Computed values

* fluorinated m-HfO$_{2}$(-111), F areal density 18.3 × 10¹⁴ cm⁻², reaction Hf(CH3COO)3* + F* + CH3COOH(g) → Hf(CH3COO)4* + HF(g) at a top Hf atom (originally bonded to 6 F; already out on the surface, 6.3 Å from its lattice site), 1.31 nm² supercell with the surface rebuilt: rev-vdW-DF2//r²SCAN+rVV10 (remark: not checked against measurements; crowded by its periodic images; includes a rearrangement of the surface; the surface has many rebuilt forms, and lower ones may exist; the surface is metastable, as it has a lower form) energy of reaction for ligand uptake -0.09 eV